Computed values

When Cl2/(2×1)-O/W(110) with half a monolayer of threefold-site O (coverage 0.88 per nm², reacted: split into 2 × Cl (on W), 1 Cl-Cl bond opened) is calculated with vdW-DF2, the minimum Cl-W distance between adsorbate Cl and surface W is 2.55 angstrom.